At the PBEsol+DMFT level, monoclinic NbW (P21/m, monoclinic) shows a largest lasting moment of a d shell in the paramagnet of 0.077 μB, a largest instantaneous moment of a d shell of 1.715 μB and a mass enhancement of the quasiparticles of 1.048.